Computed values

As5GaIn4 [I-4, #82]
functional: HSE06 hybrid DFT
enthalpy of formation: -0.4 eV/atom